Computed values

orthorhombic CrRuP (space group Pnma), under 7.5 GPa pressure by r2SCAN => strong-absorption onset (α = 10 μm⁻¹) 1.004 eV, spectral reflectance at 589 nm 54.70 %, refractive index at 589 nm 4.896, imaginary part of the refractive index at 589 nm 2.910, refractive index at 193 nm 1.934, imaginary part of the refractive index at 193 nm 2.008
trigonal RbMgBiCl6 (space group P312), under 1.5 GPa pressure by HSE06 => strong-absorption onset (α = 10 μm⁻¹) 5.142 eV, spectral reflectance at 589 nm 8.370 %, refractive index at 589 nm 1.814, imaginary part of the refractive index at 589 nm 0.000, refractive index at 193 nm 2.384, imaginary part of the refractive index at 193 nm 0.757
monoclinic Sc2AlNbO7 (space group C2/m), ordered C2/m structure with 100% unlike-atom pairs by r2SCAN => strong-absorption onset (α = 10 μm⁻¹) 4.798 eV, spectral reflectance at 589 nm 11.49 %, refractive index at 589 nm 2.025, imaginary part of the refractive index at 589 nm 0.000, refractive index at 193 nm 2.361, imaginary part of the refractive index at 193 nm 0.925
tetragonal Pb4CdSe5 (space group I4/mmm) by TM => strong-absorption onset (α = 10 μm⁻¹) 1.570 eV, spectral reflectance at 589 nm 51.95 %, refractive index at 589 nm 5.575, imaginary part of the refractive index at 589 nm 1.782, refractive index at 193 nm 1.274, imaginary part of the refractive index at 193 nm 1.556
tetragonal BeCu2GeS4 (space group I-4), biaxial ε∥ = -0.5%, (001) plane by r2SCAN => strong-absorption onset (α = 10 μm⁻¹) 2.010 eV, spectral reflectance at 589 nm 33.70 %, refractive index at 589 nm 3.575, imaginary part of the refractive index at 589 nm 0.799, refractive index at 193 nm 2.305, imaginary part of the refractive index at 193 nm 1.288
monoclinic ScBiSb2S3Te3 (space group Pm) by MN12-SX (remark: doubtful) => strong-absorption onset (α = 10 μm⁻¹) 1.724 eV
triclinic Hg3GeO4 (space group P1) by HSE06 => strong-absorption onset (α = 10 μm⁻¹) 3.461 eV, spectral reflectance at 589 nm 15.38 %, refractive index at 589 nm 2.290, imaginary part of the refractive index at 589 nm 0.000, refractive index at 193 nm 1.853, imaginary part of the refractive index at 193 nm 1.061
orthorhombic Cs2Cu2SnTe4 (space group C222) by r2SCAN => strong-absorption onset (α = 10 μm⁻¹) 1.760 eV, spectral reflectance at 589 nm 23.81 %, refractive index at 589 nm 2.746, imaginary part of the refractive index at 589 nm 0.620, refractive index at 193 nm 1.686, imaginary part of the refractive index at 193 nm 2.046
rhombohedral ordered Lu2Si1.5Ge0.5O7 (space group R-3m) by MS-B86bl => strong-absorption onset (α = 10 μm⁻¹) 6.029 eV, spectral reflectance at 589 nm 11.64 %, refractive index at 589 nm 2.035, imaginary part of the refractive index at 589 nm 0.000, refractive index at 193 nm 2.754, imaginary part of the refractive index at 193 nm 0.482
orthorhombic CP2OSe2 (space group P212121) by Hartree-Fock => strong-absorption onset (α = 10 μm⁻¹) 6.975 eV, spectral reflectance at 589 nm 10.85 %, refractive index at 589 nm 1.982, imaginary part of the refractive index at 589 nm 0.000, refractive index at 193 nm 2.514, imaginary part of the refractive index at 193 nm 0.000
orthorhombic aluminum tetraoxycarbide (space group Cmc21), +0.5% [100] uniaxial strain by HSE06 => strong-absorption onset (α = 10 μm⁻¹) 6.279 eV, spectral reflectance at 589 nm 7.244 %, refractive index at 589 nm 1.736, imaginary part of the refractive index at 589 nm 0.000, refractive index at 193 nm 2.105, imaginary part of the refractive index at 193 nm 0.163 [experimental value: unstrained Al4CO4 (orthorhombic): refractive index 2.01 (at 589 nm, greatest principal value)]
orthorhombic TlNbF8 (space group Amm2) by SCAN+rVV10 => strong-absorption onset (α = 10 μm⁻¹) 4.583 eV, spectral reflectance at 589 nm 8.132 %, refractive index at 589 nm 1.798, imaginary part of the refractive index at 589 nm 0.000, refractive index at 193 nm 1.975, imaginary part of the refractive index at 193 nm 0.815
Hg3PbS2Se2 (space group Cmm2) by PBEsol => strong-absorption onset (α = 10 μm⁻¹) 1.475 eV, spectral reflectance at 589 nm 34.82 %, refractive index at 589 nm 3.345, refractive index at 193 nm 1.801, imaginary part of the refractive index at 193 nm 1.634
monoclinic MgCu2SiTe3S (space group Pc) by HSE06 => strong-absorption onset (α = 10 μm⁻¹) 2.673 eV, spectral reflectance at 589 nm 27.89 %, refractive index at 589 nm 3.236, imaginary part of the refractive index at 589 nm 0.090, refractive index at 193 nm 2.230, imaginary part of the refractive index at 193 nm 2.114
orthorhombic PbMgSe2 (space group Pmc21) by SCAN0 => strong-absorption onset (α = 10 μm⁻¹) 3.832 eV, spectral reflectance at 589 nm 17.98 %, refractive index at 589 nm 2.472, imaginary part of the refractive index at 589 nm 0.000, refractive index at 193 nm 1.787, imaginary part of the refractive index at 193 nm 1.935
stillwellite-type SrBPO5 (space group P3221) by HSE06 => strong-absorption onset (α = 10 μm⁻¹) 9.362 eV, spectral reflectance at 589 nm 5.612 %, refractive index at 589 nm 1.621, imaginary part of the refractive index at 589 nm 0.000, refractive index at 193 nm 1.738, imaginary part of the refractive index at 193 nm 0.000